UCoAs2(100) surface [P4/nmm, No. 129], 3.9 Å film; LDA+SOC; magnetization M: 0.09 Bohr magnetons per atom
Li3UO4 [I4/mmm], (100) surface, 8.9 Å film; PBEsol; magnetization M: 0.12 Bohr magnetons per atom
Ni2PtF8, (001) thin film, about 8 Å thick (on the ordered crystal's own axes), with Cl for the outermost F; EV93; magnetization M: 0.36 Bohr magnetons per atom
Hf3VS2Se6 [Cm, No. 8], freestanding sheet, 1 layer; r2SCAN+D3(BJ)-ATM; magnetization M: 0.09 Bohr magnetons per atom